Task: estimate the r2SCAN result for an N dangling bond (backed by two Si and one Ga) near the interface of Si3N4 on the polar faces of Al0.25Ga0.75N (1.1 Å into the amorphous Si3N4 from interface 1, the metal face, (0001), of Al0.25Ga0.75N against Si3N4) (remark: one site in one model; the same calculation in HSE06 missed its lab check).
Answer: trap energy E$_{T}$ − E$_{V}$ for the 0/-1 transition, with respect to the Al$_{0.25}$Ga$_{0.75}$N valence band 1.33 eV

Q: What does HISS give for oxygen vacancy near the Al$_{2}$O$_{3}$/Al$_{0.25}$Ga$_{0.75}$N(0001) interface (1.1 Å into amorphous Al$_{2}$O$_{3}$ from interface 2 (N face, (000-1), of Al$_{0.25}$Ga$_{0.75}$N)) (remark: one site in one model; one charge is only metastable; the glass itself may hold the carrier; the defect moves or rebonds away from this site; the same calculation in HSE06 missed its lab check)?
A: The trap energy E$_{T}$ − E$_{V}$ for the -1/-2 transition, with respect to the Al$_{0.25}$Ga$_{0.75}$N valence band is 4.86 eV.

Q: What does HSE06 give for an N dangling bond (backed by three Ga) with added H near the interface of SiO2 on the polar faces of Al0.25Ga0.75N (d = 1.1 Å into Al$_{0.25}$Ga$_{0.75}$N, interface 2: N-polar Al$_{0.25}$Ga$_{0.75}$N(000-1)/SiO$_{2}$) (remark: one site in one model; a lower structure may be missing; this method missed its lab check)?
A: The trap energy E$_{T}$ − E$_{V}$ for the +1/0 transition, with respect to the Al$_{0.25}$Ga$_{0.75}$N valence band is 0.39 eV.

Task: estimate the HSE06 result for an N vacancy near the pseudomorphic Al$_{0.25}$Ga$_{0.75}$N/GaN(0001) interface (6.0 Å from interface 1 into the Al$_{0.25}$Ga$_{0.75}$N facing the Ga-polar (0001) face of GaN, bonded to 1 Al plus 3 Ga) (remark: one site in one model; a metastable level; this method missed its lab check).
Answer: trap energy E$_{T}$ − E$_{V}$ for the +2/+1 transition, with respect to the Al$_{0.25}$Ga$_{0.75}$N valence band 0.67 eV and depth of the (+2/+1) level below the Al$_{0.25}$Ga$_{0.75}$N conduction band minimum 3.04 eV